First-principles data

Compound; Theory; Self-trapped hole (STH) binding energy [eV]; Self-trapped hole level depth [eV]
β-gallium oxide; r²SCAN, with self-interaction removed; 0.68; 1.84